{"compound": "TiSi2-type RuAl₂", "system": "-1% biaxial strain in the (100) plane", "method": "r2SCAN+SOC", "E(ε) − E(0) [meV atom⁻¹]": 3.649, "mean biaxial stress (tension positive) [GPa]": -4.335}